Task: estimate the PBE+D3(BJ) result for a sheet of BiSbSe3 [R3m] (3 layers) (remark: doubtful).
Answer: electron affinity 5.00 eV

Task: estimate the HSE06 result for a sheet of WMoSTe3 [C2/m] (2 layers).
Answer: electron affinity 4.07 eV

Q: What does HSE06 give for an ultrathin sheet of In2TeSe [No. 160] (2L) (remark: doubtful)?
A: The electron affinity is 4.47 eV.

Q: What does WC give for the (100) surface of AlB2N3 [I-4m2] (8.1 Å film)?
A: The electron affinity is 3.95 eV.

Task: estimate the GGA-PBE result for the (010) surface plane of InSbTe3 [No. 9] (film thickness 12.2 Å).
Answer: electron affinity 4.21 eV

Task: estimate the GGA-PBEsol result for an ultrathin sheet of Sn4S5Se3 (remark: doubtful).
Answer: electron affinity 5.19 eV

Task: estimate the GGA-PBE result for the (11-20) surface plane of 4H-ZnS (film thickness 3.8 Å).
Answer: electron affinity 2.66 eV
Experimentally, ZnS (phase not stated) has an electron affinity of 3.9 eV (300 K).

Task: estimate the r²SCAN result for an ultrathin sheet of ZrPtSe2Te2 (remark: doubtful).
Answer: electron affinity 4.58 eV

Q: What does HSE06 give for the (11-20) surface plane of InBNP [No. 160] (film thickness 10.2 Å)?
A: The electron affinity is 4.17 eV.

Task: estimate the PBE0@PBE result for the (0001) surface plane of β-Si3N4 [No. 176] (film thickness 4.4 Å).
Answer: electron affinity 3.72 eV
In experiments on Si3N4 (amorphous), the electron affinity is 2.1 eV.

Q: What does HSEsol give for an ultrathin sheet of 4H-SnS2 (4L) (remark: doubtful)?
A: The electron affinity is 5.25 eV.
Experimentally, SnS2 (P-3m1) has an electron affinity of 4.2 eV.

Q: What does r²SCAN+rVV10 give for a sheet of CrSBr [Pmmn] (1 layer)?
A: The electron affinity is 5.43 eV.